Calculated properties

1. Ge2InSbTe5 [P3m1]: rev-vdW-DF2 volume 30 Å³ per atom
2. CrTe2 [Pa-3], no spin: PBEsol volume 21 Å³ per atom